Simulation summary

InN (P63mc) with C on 2.78% of the In sites (8.9×10²⁰ cm⁻³), periodic array of neutral dopants, at the undoped r2SCAN lattice, site symmetry m, no spin-orbit coupling / HSE06 on r2SCAN geometries (remark: not checked against measurements) / Fermi level above the conduction band edge 1.414 eV
MgZnO2 (Pmc21) with Sb on 3.12% of the Mg sites (6.6×10²⁰ cm⁻³), ordered alloy, periodic array of neutral dopants, at the undoped r2SCAN lattice, no spin-orbit coupling / LAK on r2SCAN geometries (remark: not checked against measurements) / Fermi level above the conduction band edge (undoped host with as many electrons in jellium) 0.741 eV
Al_Cd-doped wurtzite CdS (P63mc, 2.78% of Cd sites, 5.5×10²⁰ cm⁻³), periodically arranged neutral impurities, cell dimensions from r2SCAN+rVV10 for the undoped crystal, no spin-orbit interaction / LAK on r2SCAN geometries (remark: not checked against measurements) / Fermi level above the conduction band edge (undoped host with as many electrons in jellium) 0.887 eV
rutile GeO2 (P42/mnm) with a 4.17% W fraction on the Ge sublattice (1.5×10²¹ cm⁻³), q = 0 dopants in a periodic supercell, undoped-host r2SCAN lattice parameters, site symmetry D_2h, scalar-relativistic / r²SCAN (remark: not checked against measurements; another form is close in energy, and other methods may prefer it; dopant states pin the Fermi level, so the carrier count is an estimate) / Fermi level above the conduction band edge (undoped host with as many electrons in rigid bands) 0.202 eV / density of states at the Fermi level (undoped host with as many electrons in rigid bands) 4.7e+20 per eV per cm³
Cl_S-doped wurtzite CdS (P63mc, 2.78% of S sites, 5.5×10²⁰ cm⁻³), periodically arranged neutral impurities, cell dimensions from r2SCAN+rVV10 for the undoped crystal, no spin-orbit interaction / TASK on r2SCAN geometries (remark: not checked against measurements) / Fermi level above the conduction band edge (undoped host with as many electrons in rigid bands) 0.822 eV / density of states at the Fermi level (undoped host with as many electrons in rigid bands) 1.3e+21 per eV per cm³
BP:S (F-43m, N_S = 6.7×10²⁰ cm⁻³, 1.56% of P sites), neutral dopants in a periodic supercell, undoped r2SCAN lattice parameters, without SOC / TASK on r2SCAN geometries (remark: not checked against measurements) / Fermi level above the conduction band edge (undoped host with as many electrons in jellium) 0.199 eV
InAlP2 (P-4m2) with 6.25% S substitution for P (1.4×10²¹ cm⁻³), atomically ordered alloy, neutral dopants on a regular lattice, r2SCAN cell of the dopant-free crystal, SOC off / r²SCAN (remark: not checked against measurements; the Fermi level is uncertain; the sampled k-points may miss some valleys) / Fermi level above the conduction band edge 0.370 eV
Zn-site-doped InGaZnO4 (R3m, Ge/(Ge + Zn) = 4 at.%, N_Ge = 4.9×10²⁰ cm⁻³), layered Ga/Zn ordering, periodically repeated neutral impurities, r2SCAN lattice of the pure host crystal, spin-orbit coupling not included / TASK on r2SCAN geometries (remark: not checked against measurements) / Fermi level above the conduction band edge 1.057 eV